Computed values

Compound, Space group, Functional, Remark, ΔHf [eV per atom], measured
LaB12Sn, No. 123, MACE-MPA-0 (machine-learned potential), -, -0.2, -
TiO, No. 194, RPBE, doubtful: it includes the strain energy of another functional's geometry, -2.2, "TiO (cubic, Fm-3m): formation enthalpy -519.7 kJ/mol (298 K)"
TiSiO4, No. 91, SevenNet-0 (machine-learned potential), -, -2.9, -
Y2S2Te, No. 109, PBE, -, -1.5, -